InBa₃N (P1̄, #2) / r2SCAN+rVV10 / net spin moment 0.0 Bohr magnetons per atom
Ba5Sb3 (P63/mcm) / r2SCAN+rVV10 / net spin moment 0.0 Bohr magnetons per atom